crystal; space group; case; theory; remark; result
amorphous ternary oxide containing gallium and zinc in a mole ratio of 2 to 1; -; "Ga atom (bonded to 4 O; 2.99 Å from the defect) at an O vacancy (charge +2; the missing O was bonded to 2 Ga and 1 Zn; nearest metals Zn at 1.9 Å, Ga at 1.9 Å, Ga at 3.0 Å, Zn at 3.3 Å and Ga at 3.5 Å)"; LAK on r²SCAN geometries; "such values missed their lab check; a learned potential made the glass"; ⁷¹Ga quadrupolar coupling constant C_Q 16.3 MHz
breaking of the Si-N bond in a cluster model of SiCN, SiF3-N(CH3)2, on reaction with H3PO4 in the aqueous phase; -; associative pathway, 3 additional explicit waters, etchant concentration 1 mol/L; B3LYP-D4/C-PCM; "this method missed its lab check; another path, with a much lower barrier, may be taken instead; rough, as its top isn't a saddle; ωB97M-V's Si-N barriers are far below those from measured etch rates"; free energy difference at 25 °C between the two points that fix the ωB97M-V barrier (upper minus lower) 72.0 kJ mol⁻¹
monoclinic O2Zr; #14; Ge–F defect pair (Ge_Zr–F_i), charge 0, spin 1/2, about C1 symmetry, nucleus: Zr with 8 O at 2.05 to 2.38 Å, 2.23 Å from the atom with the most spin; PBEsol on HSE06 geometries; a lower, rearranged state exists; "⁹¹Zr quadrupole coupling constant CQ 26.2 MHz; spin density integrated over the atom's Voronoi cell -0.011 electrons"
the aqueous cleavage of the Ge-Ge bond of GeH2(GeH3)-GeH3 (a cluster model of germanium) by OH⁻; -; 2 further explicit waters, etchant at 1 mol/L, direct path with no adduct; PBE0-D3(BJ)/SMD//B3LYP-D4; "this method missed its lab check; ωB97M-V's barriers for Ge and SiGe are far above those from measured etch rates"; "Δ‡G at 25 °C (greatest increase from the reactants or any preceding local minimum) 94.1 kJ mol⁻¹; log10 of the pseudo-first-order Eyring rate constant per bond in s⁻¹ at 25 °C and 1 mol/L etchant -3.7"
β-N4Si3; -; substitutional Os on the Si site (Os_Si), charge +2, spin 1, about Cs symmetry, nucleus: Si with 4 N at 1.71 to 1.80 Å, 3.26 Å from the atom with the most spin, mean of 2 alike; HSE; "the ground state is unsure; the isotropic part lacks core polarization"; "²⁹Si a_iso -5.06 MHz; ²⁹Si anisotropic HFCC A_aniso (A∥ = A_iso + 2A_aniso) -1.16 MHz"
missing O atom near the interface of amorphous HfO2 with amorphous SiO2, atomistic model 2; -; 2.6 Å into the amorphous HfO2 from interface 1, total charge 0, reaction: the O vacancy + H2 → 2 H on its cations; HISS; "one path at one site in one model; not checked against measurements"; "EIS − E(site⁰) − E(H2, gas) 0.65 eV; ETS relative to neutral site + H2(g) 1.31 eV"
ZrF4 (β polymorph), (100) surface; -; reaction Zr(OH)4* → Zr vacancy + Zr(OH)4(g) at a top Zr atom (originally bonded to 6 F), simulation cell with a 1.54 nm² cross-section parallel to the surface; RPBE//r²SCAN+rVV10; not checked against measurements; energy cost of releasing the etch product from the surface into the gas phase 1.29 eV
amorphous In-Ga-Zn-O (In:Ga:Zn = 2:1:3); -; "In atom (neighbours O at 2.02, 2.03, 2.18, 2.22 and 2.28 Å; nearest metal In at 3.23 Å; 2.66 Å from the defect) at interstitial H (charge +1; as a hydroxyl; nearest metals Zn at 2.4 Å, In at 2.7 Å, In at 2.7 Å, Zn at 2.9 Å and Zn at 3.0 Å)"; r²SCAN; "not checked against measurements; a learned potential made the glass; without the cell's charged background, about 0.2 eV higher per unit of positive charge; with the core hole its sign may differ"; "initial-state In 1s core-level binding energy shift relative to the In average in the defect-free film 0.06 eV; In 1s binding energy shift in the initial-state approximation, relative to the same atom without the defect 0.30 eV"
H/Si0.5Ge0.5(100)-(2×1) with two H per dimer (one on each atom); -; "band of the Hf-Si stretch of Si bonded to three Ge and Hf (mixed with the motion of the slab's own bonds; one mode per cell) at the reacting site after the step Si-H* + HfCl4 → Si-HfCl3* + HCl, cell covering 1.2 square nanometres"; rev-vdW-DF2; "one random arrangement of the alloy; the product may have lower forms; less sure, as it couples to atoms that were held"; ν̃_harm 375 1/cm
OH-terminated Si(111) (one OH per top Si) with 2.6 OH per nm² replaced by Cl; -; removal of one surface atom as SiCl2(g), simulation cell with a 1.15 nm² cross-section parallel to the surface; RPBE//r²SCAN+rVV10; "not checked against measurements; an upper bound"; energy cost of removal at the easiest site found, with any ligands abstracted from the surface 4.26 eV
CH3OH(ads) on O-precovered Rh(111) with an O areal density of 11.9 × 10^14 cm⁻²; -; 1.01 nm² of surface per periodic cell; optB88-vdW//rev-vdW-DF2; the same calculation in rev-vdW-DF2 missed its lab check on clean surfaces; "adsorption energy ΔE_ads (exothermic negative) -0.90 eV; E_ads − E_ads(clean surface), positive if weaker -0.20 eV"
amorphous In-Ga-Zn-O (In:Ga:Zn = 1:3:2); -; "H atom (neighbours Ga at 1.60 Å (which has 3 O), In at 2.00 Å (4 O); nearest O at 2.51 and 2.65 Å) at an O vacancy holding one H (charge -1; as H on metal; the missing O was bonded to 2 In, 1 Ga and 1 Zn; nearest metals Ga at 2.1 Å, In at 2.2 Å, Zn at 2.2 Å, In at 2.4 Å and Zn at 3.2 Å)"; HSE06 on r²SCAN geometries; "such values missed their lab check, which had only other elements; a learned potential made the glass; it may ionize in a larger cell; metals trap two of the electrons, and in HSE06 such forms are almost never as stable as charge +1"; "NQCC C_Q for ²H 0.086 MHz; ηQ 0.14"
4H-SiC(0001) with one Si–OH bond at every outermost Si atom; -; "band of the O-H stretch of hydrogen-bonded OH bonded to Si (the 3rd highest in wavenumber of 3 such; one mode per cell) at the reacting site after the step O-H* + Hf(NMe2)4 → O-Hf(NMe2)3* + HNMe2, cell covering 1.0 square nanometres"; rev-vdW-DF2; "an idealized termination; the product may have lower forms"; average interatomic distance in the bonds that stretch 1.058 Å
Si2W; #139; one P atom captured by the Si monovacancy; PBEsol on rescaled r²SCAN geometries; not checked against measurements; "base-10 logarithm of the number of vacancies per host atom needed to bind half of the phosphorus atoms at 100 °C -111.0; base-10 logarithm of the number of vacancies per host atom needed to bind half of the phosphorus atoms at 400 °C -61.5; base-10 logarithm of the number of vacancies per host atom needed to bind half of the phosphorus atoms at 800 °C -38.5"
CH2OH(ads) → HCHO(ads) + H(ads) on Ti5Si3(0001) with mixed Si/Ti termination; -; -; harmonic transition-state theory on rev-vdW-DF2; "this method missed its lab check on barriers; the program warned about an electronic state"; "base-10 logarithm of the forward reaction rate constant in s⁻¹ at 200 °C 8.3; base-10 logarithm of the forward reaction rate constant in s⁻¹ at 300 °C 9.1; base-10 logarithm of the forward reaction rate constant in s⁻¹ at 400 °C 9.7; log10 of the backward rate constant in site⁻¹ s⁻¹ at 300 °C and unit coverages -7.8"
an O vacancy near the interface of SiO2 on 4H-SiC(1-100); -; 1.3 Å into the amorphous SiO2 from interface 1, at a site bonded to 2 Si, Fermi level at the VBM of 4H-SiC, against O2 molecules; HSE; "one site in one model; not converged with the cell's size; not checked against measurements"; E_form(q = +1) 5.98 eV
C_Se + C_Se defect pair, side by side in one Se plane, in free-standing 1L 2H-WSe2; -; -; HSE; such values missed their lab check; "ε(2-/1-) − Ev 2.25 eV; Ec − ε(2-/1-) -0.18 eV; ε(-1/-2) vs. vacuum -3.22 eV"
Ir in place of one Si atom 2.5 Å below the Si-terminated tetragonal MoSi2(112) surface; -; -; r²SCAN+rVV10 on rescaled rev-vdW-DF2 geometries; the same calculation in rev-vdW-DF2 missed its lab check on pure metals; "substitutional formation energy E_form (Ir supplied by solid iridium, Si removed to solid silicon) 1.96 eV; segregation energy ΔE_seg referenced to a like site 4.4 Å beneath the surface (negative values favour this site) -0.95 eV"
protolytic cleavage of a ligand from PtCl2(CO)2 by CH3C(O)OH yielding Pt(CH3C(O)O)Cl(CO)2 and HCl in the gas phase; -; -; ωB97X-D3(BJ); -; "length of the first reactant's platinum–chlorine bond undergoing reaction 2.28 Å; BO_Mayer(Pt–Cl) of the reacting bond in reactant 1 0.81; Hirshfeld charge of Pt in the first reactant 0.33 e; bond distance d(H–O) (reactant 2, reacting bond) 0.97 Å; second-reactant Mayer bond order for the H–O bond that undergoes reaction 0.95"
IrSi; #62; vacancy-mediated Pt diffusion, substitutional on the Si site, paired with a Si vacancy, b < a < c setting; RPBE on r²SCAN geometries; "not checked against measurements; an upper bound; activation energies built on it missed their lab check"; "energy barrier for migration parallel to [010] 0.72 eV; upper bound on the barrier to 3D long-range migration, Em 1.79 eV; peak energy of the highest impurity–vacancy exchange step, measured from the most strongly bound impurity–vacancy pair 0.18 eV"
Ir(cod)Cp(g) + CH3OH(g) → Ir(CH3O)(cod)(g) + CpH(g); -; cod: 1,5-cyclooctadiene; transition-state theory with Eckart tunneling on ωB97M-V//ωB97X-D3(BJ); this method missed its lab check on rates; "log10 rate constant (cm3 molecule-1 s-1, 100 °C, high-P limit) -35.5; log10 rate constant (cm3 molecule-1 s-1, 200 °C, high-P limit) -29.8; log10 rate constant (cm3 molecule-1 s-1, 300 °C, high-P limit) -26.3; log10 rate constant (cm3 molecule-1 s-1, 400 °C, high-P limit) -24.4"
reaction cyclo[C(C)CHCHCHCH]* → CHCHC(C)CHCH* on Si-terminated HfSi(210) (axes b < c < a); -; -; rev-vdW-DF2; -; "length of the breaking C-C bond at the TS 2.21 Å; TS imaginary mode frequency with a frozen slab (absolute value) 376 1/cm; net Bader charge of the adsorbate at the transition state -3.23 e; E_ZPE(TS) − E_ZPE(IS) -0.18 eV"
antiferrodistortive O3SrTi; -; substitutional Hg on the Ti site (Hg_Ti), total magnetization (μB): 0 for q = +2, 1 for q = +1; r²SCAN; "one charge is never the lowest (negative U); depends on the cell's size; may include a distortion of the host itself; such values missed their lab check"; "reorganisation energy λ for q = +2, starting at the q = +1 equilibrium geometry 0.84 eV; Huang–Rhys factor on the q = +2 potential energy surface, starting from the q = +1 structure 16; effective phonon energy at charge +2, +2/+1 configuration coordinate 43 meV; reorganisation energy λ for q = +1, starting at the q = +2 equilibrium geometry 1.05 eV; Huang–Rhys factor on the q = +1 potential energy surface, starting from the q = +2 structure 19; effective phonon energy at charge +1, +2/+1 configuration coordinate 47 meV"
excess oxygen atom in a-Ta4N5; -; without zero-point correction, top of the lowest-barrier long-range migration path in one cell, tantalum neighbors at 1.96, 1.96 and 2.07 Å; RPBE on rescaled r²SCAN geometries; "not checked against measurements; a most stable site has a host atom moved to another place, and a lower one may have been missed; for H in metallic glasses such barriers are mostly above the measured ones; a learned potential made the glass"; diffusivity activation energy (Ea) 3.23 eV